{"formula": "one Cl atom replacing one O atom in a-InGaZnO4", "case": "original O-site coordination: 1 Ga + 2 Zn at 1.83, 1.93 and 1.96 Å, respectively", "xc": "DD-PBE0", "remark": "a learned potential made the glass; not checked against measurements; one site in one model; one of its charges may have a lower form; includes a lasting rearrangement of the glass", "(-/+) CTL below the CBM [eV]": -1.14}
{"formula": "interstitial oxygen in amorphous gallium zinc oxide (Ga:Zn = 1:2)", "case": "site whose charge-0 minimum is a peroxide ion, with neighbours Zn (1.96 Å), Ga (1.98 Å) for one O and Ga (1.89 Å), Zn (2.08 Å) for its partner O", "xc": "DD-PBE0", "remark": "a learned potential made the glass; not checked against measurements, and a related check on crystals missed; one site in one model", "(2-/0) CTL below the CBM [eV]": 2.18, "(2-/0) CTL above the VBM [eV]": 1.80}